| compound | symmetry | case | method | 300 K emission peak width (FWHM) for capture of a VBM hole by the -1 charge state [eV] |
|---|---|---|---|---|
| Sr9Cu2Zn4O14 | C2/m | N on O's site, site 4i at 0.08 0 0.59 | r2SCAN with HSE06 band edges | 0.51 |